Simulation summary

Compound; Symmetry; System; experiment; Functional; Remark; Result
SnTe2; I4/mmm; -; -; rev-vdW-DF2; -; calculated VBM–CBM gap 0.0 eV
ordered In0.5Ga0.5Te0.25Se0.5S0.25; Cm; -; -; rVV10; -; compression modulus 27 GPa
Sc3Pd2Ni; P4/mmm; -; -; MACE-MPA-0 (machine-learned potential); -; "shear modulus (VRH average) 38.93 GPa; aggregate Young's modulus Y (VRH) 103.9 GPa; single-crystal elastic constant C11 150.5 GPa; single-crystal elastic constant C12 77.99 GPa; single-crystal elastic constant C13 82.35 GPa; single-crystal elastic constant C33 153.2 GPa"
Sc2YGaN4; R3m; -; -; DFT-r2SCAN; -; "lowest zone-centre optic mode frequency (negative when imaginary) 88.16 cm-1; average high-frequency dielectric constant 8.838; long-wavelength index of refraction (isotropic average) 2.973"
Hf3NbC4; Pm-3m; -; -; DFT-PBEsol; -; compression modulus 268 GPa
CrB-type ScSi; Cmcm; -; -; DFT-r2SCAN; -; "average DOS within approximately ±0.2 eV of the Fermi level 0.485 states/eV per atom; avg. Fermi velocity vF 4.607 10⁵ m/s"
CoSi; C2/m; -; -; PBEsol+DMFT; -; "largest screened d-shell local moment in the paramagnetic phase 0.151 μ_B; largest instantaneous d-shell moment m_inst 1.356 μ_B; quasiparticle mass enhancement 1/Z 1.331"
Zr2VMo3N6; P312; -; -; optB86b-vdW; -; average DOS within approximately ±0.4 eV of the Fermi level 0.362 states/eV per atom
YSc3O8; Cm; -0.8% biaxial strain parallel to (010); -; r2SCAN+D3(BJ)-ATM; -; "average high-frequency dielectric constant 4.333; long-wavelength index of refraction (isotropic average) 2.082"
SrIr2O6; P-31m; -; -; DFT-r2SCAN; doubtful; compression modulus 104 GPa
Cs3ClI2; P-3m1; -; -; DFT-PBEsol; -; formation energy -1.8 eV/atom
ordered Zn0.5Cd0.5S0.25Te0.75; C2; -; -; DFT-HSE06; -; calculated VBM–CBM gap 1.7 eV
Sn2GePb2; R-3m; -; -; DFT-PBEsol; -; "single-crystal elastic constant C33 69.76 GPa; single-crystal elastic constant C44 14.10 GPa; isotropic Poisson ratio (VRH) 0.319; aggregate compressional wave velocity VP 2.945 km/s; isotropic aggregate VS 1.520 km/s; Debye temperature from elastic constants 155.2 K"
MgZnGeSe3S; P1; -; -; DFT-PBEsol; -; compression modulus 38 GPa
SrMgZn; P4/nmm; -; -; DFT-HSE06; -; formation energy -0.2 eV/atom
CuRh2Pt; I4/mmm; -; -; DFT-r2SCAN; -; calculated VBM–CBM gap 0.0 eV
InBP2; R3m; +1.2% uniaxial strain along [1-100]; -; PET-OMAD-S (machine-learned potential); -; cell volume per atom 18 Å³/atom
Pb2SiS4; P21/m; -; -; DFT-HSE06; without LO-TO splitting; maximum zone-center phonon frequency (no LO-TO splitting) 550 cm-1
Ta3CrMo2; P4/mmm; -; -; DFT (LDA); -; cell volume per atom 15 Å³/atom
TiZn2; P-62m; -; -; SCAN+rVV10; -; formation energy -0.3 eV/atom
K3LuNb2O8; P-3m1; -; -; DFT-HSE06; -; calculated Eg (direct) 6.080 eV
Ba4TeO3; Pm-3m; -; -; OFR2; doubtful: the cell and its end members may not have kept one structure; mixing enthalpy with respect to Fm-3m BaO and Fm-3m BaTe 538.8 meV per atom
ordered Cs0.5K0.5InO; Cm; -; -; DFT-HSE06; -; calculated Eg (direct) 1.944 eV
InZn; Pmmn; -; -; DFT-r2SCAN; doubtful: it relaxed to a cell whose proportions differ from the given one's by over 8%; "average DOS within approximately ±0.2 eV of the Fermi level 0.319 states/eV per atom; avg. Fermi velocity vF 12.44 10⁵ m/s; ħω_p (directional average) 10.14 eV; directionally averaged resistivity–mean free path product 7.801 10⁻¹⁶ Ω m²"
Cs2TiF4Cl2; C2/m; +0.8% biaxial strain parallel to (001); -; DSH; -; calculated Eg (direct) 8.179 eV
TiF; R-3m; -; -; r2SCAN+D3(BJ); -; cell volume per atom 13 Å³/atom
Cu2O; Pn-3m; at 2 GPa; Cu2O (Pn-3m) at ambient pressure: highest zone-centre phonon 79 meV (Γ4- (Γ15-) mode); DFT-PBEsol; without LO-TO splitting; maximum zone-center phonon frequency (no LO-TO splitting) 667 cm-1
Mg2PtAg; Fm-3m; -; -; DFT-r2SCAN; -; formation energy -0.6 eV/atom
Ga3Al2BAs6; P3m1; -; -; DFT-HSE06; -; calculated Eg (direct) 0.688 eV
ordered Ga0.25Al0.75P0.5As0.5; R3m; -; -; N12; without LO-TO splitting; maximum zone-center phonon frequency (no LO-TO splitting) 452 cm-1
Hf2TiN2; R-3m; [0001], [1-100] shear strain component = +2.25%; -; DFT-PBEsol; doubtful: the average over energy may be far from the value at the Fermi level itself, and can even change the other way; average DOS within approximately ±0.2 eV of the Fermi level 0.514 states/eV per atom
In3Al3PSb5; P3m1; -; -; DFT-HSE06; doubtful: it includes the strain energy of another functional's geometry; formation energy -0.2 eV/atom